We ran PBE on the (11-20) surface of LaAgO2 (space group R-3m) (7.7 Å film) and found that its mean distance to the nearest neighbour is 2.110 Å, its distance between the film's outermost nuclei is 5.417 Å and its shortest distance between two atoms is 2.031 Å.
We ran r2SCAN on the (11-20) surface of PbCdSSe (space group R3m) (8.1 Å thick film) and found that its mean distance to the nearest neighbour is 2.677 Å, its distance between the film's outermost nuclei is 7.507 Å and its shortest distance between two atoms is 2.627 Å.
We ran PBE on the (100) surface of BiInO3 (space group Pnma) (6.1 Å thick film) and found that its mean distance to the nearest neighbour is 2.129 Å, its distance between the film's outermost nuclei is 4.931 Å and its shortest distance between two atoms is 2.097 Å.
We ran PBEsol on the (11-20) surface of wurtzite AlN (9.3 Å thick film) and found that its mean distance to the nearest neighbour is 1.850 Å, its distance between the film's outermost nuclei is 7.802 Å and its shortest distance between two atoms is 1.797 Å.
We ran PBEsol on the (0001) surface of Nb2WMo2 (space group R-3m) (13.8 Å thick film) and found that its mean distance to the nearest neighbour is 2.659 Å, its distance between the film's outermost nuclei is 12.31 Å and its shortest distance between two atoms is 2.475 Å.
We ran PBEsol on the (010) surface of HfZr2N3 (space group Immm) (4.5 Å thick film) and found that its mean distance to the nearest neighbour is 2.216 Å, its distance between the film's outermost nuclei is 2.359 Å and its shortest distance between two atoms is 2.170 Å.
We ran PBE on the (100) surface of Co2NiSi6 (space group Immm) (5.7 Å thick film) and found that its mean distance to the nearest neighbour is 2.307 Å, its distance between the film's outermost nuclei is 3.815 Å and its shortest distance between two atoms is 2.295 Å.
We ran PBE on the (101) surface of C16 Al2Cu (7.6 Å thick film) and found that its mean distance to the nearest neighbour is 2.513 Å, its distance between the film's outermost nuclei is 6.277 Å and its shortest distance between two atoms is 2.449 Å.